First-principles data

According to GGA-PBEsol, Cs2IrClBr5 [I4mm] has a frequency of the lowest Γ-point optical mode (negative values denote imaginary frequencies) of 39.96 cm-1. At the GGA-PBEsol level, SnInSc4C2 [P-6m2] shows a frequency of the lowest Γ-point optical mode (negative values denote imaginary frequencies) of 57.79 cm-1.